When SnGeSb₄Se₈ (Cm) is calculated with revTPSS (remark: doubtful: it includes the strain energy of another functional's geometry), the formation energy is -0.24 eV atom⁻¹.